crystal  symmetry  method  remark  energy of mixing from FePd3 and FePt3 in the Pmmm structure [meV/atom]
FePd₂Pt  Fmmm, No. 69  DFT (r2SCAN)  doubtful: it includes the strain energy of another functional's geometry  -34.46